Simulation summary

[PBE0-D3(BJ) on r2SCAN+rVV10 geometries] hydrogenated a-SiCN containing 21 atom % H (Si₄₆N₃₂C₂₆H₂₈ supercell), reaction Si-C + HF → Si-F + H-C of one molecule with one Si-C bond, for one representative 1.91 Å Si–C bond, attacked Si coordinated by 2 N and 2 C, leaving C by 1 H and 3 Si, at 97°, 112° and 127° to the breaking bond (remark: barely checked against measurements; the glass is a bond-switching model; this glass's gap and easiest reactions may be those of defects; probably about 0.2 eV too low, to judge by coupled cluster on molecules): relative TS energy ΔETS (w.r.t. the gas-phase reactant and guest-free glass) = 1.47 eV, Ea (from the molecule's lowest state next to the bond) = 2.02 eV